DFT results

transition-state theory on r2SCAN+rVV10 (no better than guessing on published processes) gives the initial uptake of (2,4-dimethylpentadienyl)(ethylcyclopentadienyl)ruthenium after the inhibitor aniline (100 Pa; a full layer wherever it stays) on bare Ru(0001) versus methylated amorphous SiO2 (a model of SiOCH), with 2.8 Si-CH3 and 1.4 OH per nm² (precursor at 10 Pa) (remark: this method missed its lab check on sticking probabilities; first steps on ideal surfaces, not a film's selectivity; one patch of a glass that a learned potential made; the slab may have a lower form; this approach missed its lab check on selectivity; uptake on Ru(0001) may be too high; uptake on SiOCH is rough) a log10 of the uptake rate on Ru(0001) over that on SiOCH (250 °C) of 11.0 and a log10 of the uptake rate on Ru(0001) over that on SiOCH (350 °C) of 9.5.